Computed values

HSE run on CdTe, N migration by the interstitial mechanism, zinc-blende, charge 0, unpaired electrons: 1 (remark: The search reached its limit of time before it had tried every likely hop, so a lower path is likelier than usual; this method missed its lab check) finished: migration barrier (in all three dimensions) = 0.96 eV
HSE06 on a learned potential's paths run on triclinic W₂La₂O₉, lanthanum vacancy diffusion, ion charge: 3, path: the easiest finished: migration barrier = 2.88 eV